Computed values

CsCuF3 (space group P4/mbm), (101) surface, 11.7 Å film by r²SCAN (remark: doubtful) -> net moment 0.20 μB/atom
Ta3NbCo8Ga4 (space group Pm-3m) by GGA-PBEsol -> net moment 0.49 μB/atom
SrAuBi2, (100) slab, thickness ≈ 7 Å, indices referred to the ordered cell, Eu substituted for the outermost Sr by HSE -> net moment 1.22 μB/atom
Ir4Co5, (110) slab, around 11 Å thick, {100} surface in the parent cubic setting, substitutional Ru on the outermost Co sites by GGA-PBEsol -> net moment 0.38 μB/atom
TiVO4 (space group P21/m), (010) facet, t_film = 9.2 Å by LDA+U -> net moment 0.17 μB/atom
Co3Ag2Al (space group C2/m) by WC -> net moment 0.77 μB/atom
VBiO3 (space group Pnma) by HSE -> net moment 0.40 μB/atom
NiTi (space group I4/mmm) by r²SCAN -> net moment 0.19 μB/atom
tolbachite (CuCl2) (space group C2/m) by LDA -> net moment 0.33 μB/atom
Cs2IrFCl5 (space group I4mm) by HSE -> net moment 0.11 μB/atom
MgCoO3 (space group R-3), (0001) facet, t_film = 18.0 Å by HSE -> net moment 0.20 μB/atom
RuZn3, (100) film, about 7 Å thick, with Li for the outermost Zn by GGA-PBEsol -> net moment 0.06 μB/atom
Ni3Cu (space group R-3m), (11-20) facet, t_film = 6.2 Å by GGA-PBEsol -> net moment 0.48 μB/atom
Hf3RhCo2 (space group P4/mmm) by GGA-PBEsol -> net moment 0.10 μB/atom
UAsTe (space group P4/nmm), (100) facet, t_film = 4.1 Å by r²SCAN (remark: doubtful: the cell isn't fully relaxed) -> net moment 0.88 μB/atom
LaScMn6Rh6P8 (space group P-6m2) by GGA-PBEsol -> net moment 0.21 μB/atom
Fe5Co3PdNi (space group P4mm) by GGA-PBEsol (remark: doubtful) -> net moment 1.97 μB/atom
Fe6Co2N (space group I4/mmm), (101) facet, t_film = 4.1 Å by GGA-PBEsol -> net moment 2.00 μB/atom
ZrTiSn, (001) slab, thickness ≈ 8 Å, indices referred to the ordered cell, Ga substituted for the outermost Sn by HSE -> net moment 0.51 μB/atom
CrSeI (space group Pmmn) by rVV10 -> net moment 1.00 μB/atom
Cr2Pd2C (space group R-3m), (10-11) surface, 9.6 Å film by HSE -> net moment 1.21 μB/atom
Fr2MoOCl5 (space group I4mm) by HSE -> net moment 0.11 μB/atom
Ru2Co (space group P-3m1) by PBEsol+SOC -> net moment 0.28 μB/atom
CrAl3, (0001) slab, thickness ~9 Å, Ga replacing the outermost Al atoms by HSE -> net moment 0.84 μB/atom
W2Co3Ni3 (space group R32), (10-10) surface, 5.8 Å film by r2SCAN+rVV10 -> net moment 0.64 μB/atom
NiPt (space group P3m1), (11-20) facet, t_film = 4.0 Å by r²SCAN -> net moment 0.75 μB/atom
Sc4Ru3Co (space group I4/mmm), (100) facet, t_film = 4.4 Å by HSE03 -> net moment 0.23 μB/atom
ScFeC2 (space group P4/nmm), (100) facet, t_film = 8.3 Å by HSE -> net moment 0.58 μB/atom
Ag2FeSnSe2S2 (space group Pc) by r²SCAN (remark: not the ground state) -> net moment 0.50 μB/atom
Ir4Co (space group R-3m) by PBEsol+SOC -> net moment 0.32 μB/atom
TiNb2V (space group F-43m), (110) surface, 9.0 Å film by GGA-PBEsol -> net moment 0.22 μB/atom
Gd2CCl (space group R-3m), (11-20) facet, t_film = 5.5 Å by GGA-PBEsol -> net moment 3.75 μB/atom